r2SCAN run on LaCuGe₃ in P2/m finished: n(La 5d) per atom summed over filled states = 2.3, occupied La 5d band center relative to the Fermi level = -2.84 eV, n(La 4f) per atom summed over filled states = 0.2, occupied La 4f band center relative to the Fermi level = -1.86 eV, n(Cu 3d) per atom summed over filled states = 9.7, occupied Cu 3d band center relative to the Fermi level = -3.87 eV
r2SCAN run on BaCu₃InS₄ in Ama2 finished: n(In 5p) per atom summed over filled states = 1.6, n(S 3p) per atom summed over filled states = 5.0, centre of gravity of the occupied S 3p states with respect to the top of the valence band = -3.70 eV
r2SCAN run on LaCuSi₂ in Cmcm finished: n(Si 3p) per atom summed over filled states = 2.9, occupied Si 3p band center relative to the Fermi level = -3.40 eV
r2SCAN run on Ca2ZnMoO6 in P21/c finished: n(Zn 3d) per atom summed over filled states = 9.9, centre of gravity of the occupied Zn 3d states with respect to the top of the valence band = -4.16 eV, n(Mo 4d) per atom summed over filled states = 3.4, centre of gravity of the occupied Mo 4d states with respect to the top of the valence band = -4.32 eV, n(O 2p) per atom summed over filled states = 5.1, centre of gravity of the occupied O 2p states with respect to the top of the valence band = -2.22 eV
r2SCAN run on YScPdAg in F4̄3m finished: n(Y 4d) per atom summed over filled states = 2.2, occupied Y 4d band center relative to the Fermi level = -2.22 eV, n(Sc 3d) per atom summed over filled states = 1.7, occupied Sc 3d band center relative to the Fermi level = -1.83 eV, n(Pd 4d) per atom summed over filled states = 9.3, occupied Pd 4d band center relative to the Fermi level = -3.33 eV
r2SCAN+rVV10 run on Zn3AsAt3 in Pm finished: n(At 6p) per atom summed over filled states = 5.5, centre of gravity of the occupied At 6p states with respect to the top of the valence band = -2.29 eV
r2SCAN+rVV10 run on C₁₁H₁₈Cl₃N₃O₃ in Pc finished: n(N 2p) per atom summed over filled states = 3.7, centre of gravity of the occupied N 2p states with respect to the top of the valence band = -5.05 eV, n(Cl 3p) per atom summed over filled states = 5.1, centre of gravity of the occupied Cl 3p states with respect to the top of the valence band = -2.43 eV
r2SCAN run on PtSbSe in P3m1 finished: n(Se 4p) per atom summed over filled states = 4.4, occupied Se 4p band center relative to the Fermi level = -3.32 eV
r2SCAN+U run on NiMn5O4(BO3)2 in Pmc21 finished: n(Ni 3d) per atom summed over filled states = 8.2, centre of gravity of the occupied Ni 3d states with respect to the top of the valence band = -3.88 eV, n(Mn 3d) per atom summed over filled states = 5.1, centre of gravity of the occupied Mn 3d states with respect to the top of the valence band = -3.50 eV, n(B 2p) per atom summed over filled states = 1.0, centre of gravity of the occupied B 2p states with respect to the top of the valence band = -6.24 eV
r2SCAN run on Ca₂SnMoO₆ in P2₁/c finished: n(O 2p) per atom summed over filled states = 5.1, centre of gravity of the occupied O 2p states with respect to the top of the valence band = -4.53 eV
r2SCAN run on Sc3PdGa3Si2 in P-62m finished: n(Sc 3d) per atom summed over filled states = 1.9, occupied Sc 3d band center relative to the Fermi level = -2.40 eV, n(Pd 4d) per atom summed over filled states = 9.2, occupied Pd 4d band center relative to the Fermi level = -4.35 eV, n(Ga 4s) per atom summed over filled states = 1.0, occupied Ga 4s band center relative to the Fermi level = -7.69 eV
r2SCAN+rVV10 run on C₁₈H₂₀Au₂N₈ in P1̄ finished: n(Au 5d) per atom summed over filled states = 9.5, centre of gravity of the occupied Au 5d states with respect to the top of the valence band = -2.15 eV, n(C 2p) per atom summed over filled states = 2.7, centre of gravity of the occupied C 2p states with respect to the top of the valence band = -4.51 eV, n(N 2p) per atom summed over filled states = 3.6, centre of gravity of the occupied N 2p states with respect to the top of the valence band = -3.66 eV
r2SCAN run on WO₃ (tungstia) in P2₁/c finished: n(W 5d) per atom summed over filled states = 3.0, centre of gravity of the occupied W 5d states with respect to the top of the valence band = -4.47 eV, n(O 2p) per atom summed over filled states = 4.8, centre of gravity of the occupied O 2p states with respect to the top of the valence band = -2.79 eV
r2SCAN run on HfGa₂Al in I4/mmm finished: n(Al 3p) per atom summed over filled states = 1.8, occupied Al 3p band center relative to the Fermi level = -4.02 eV
r2SCAN+rVV10 run on Ba₂NiRhSi₂ in P4̄m2 finished: n(Si 3p) per atom summed over filled states = 3.3, occupied Si 3p band center relative to the Fermi level = -2.98 eV
r2SCAN+rVV10 run on Y₅BiSe₅ in C2/m finished: n(Y 4d) per atom summed over filled states = 2.0, n(Bi 6s) per atom summed over filled states = 1.5, occupied Bi 6s band center relative to the Fermi level = -11.87 eV, n(Bi 6p) per atom summed over filled states = 3.8, occupied Bi 6p band center relative to the Fermi level = -3.14 eV, n(Se 4p) per atom summed over filled states = 4.7